Simulation summary

* hexagonal La2O3 (P-3m1), copper replacing lanthanum (Cu_La), charge +2, spin 1, about C1 symmetry, nucleus: La with 7 O at 2.34 to 2.81 Å, 2.72 Å from the atom with the most spin, mean of 2 alike: PBEsol on HSE06 geometries (remark: a lower, rearranged state exists) ∫(ρ↑ − ρ↓) dV over the atom's Voronoi cell -0.005 electrons
* 4H-SiC, aluminum–fluorine defect pair (Al_Si–F_C), 4H polytype, charge +1, spin 1/2, on the hexagonal site of Si and the quasi-cubic site of C, about Cs symmetry, nucleus: F with 1 Si at 1.77 Å and 1 Al at 1.95 Å, part of the defect, 2.48 Å from the atom with the most spin: r2SCAN on HSE06 geometries (remark: this charge is never the stable one) ∫(ρ↑ − ρ↓) dV over the atom's Voronoi cell 0.121 electrons
* diamond (C), aluminum-vacancy complex (Al_C–V_C), charge -2, spin 1/2, about C2h symmetry, nucleus: C with 4 C at 1.52 to 1.55 Å, 1.52 Å from the atom with the most spin, mean of 4 alike: r2SCAN on HSE06 geometries ∫(ρ↑ − ρ↓) dV over the atom's Voronoi cell -0.002 electrons
* α-Al2O3, chromium replacing aluminum (Cr_Al), charge -2, spin 5/2, about C3 symmetry, nucleus: Cr with 3 O at 2.01 Å, part of the defect and with the most spin: r2SCAN on HSE06 geometries ∫(ρ↑ − ρ↓) dV over the atom's Voronoi cell 4.334 electrons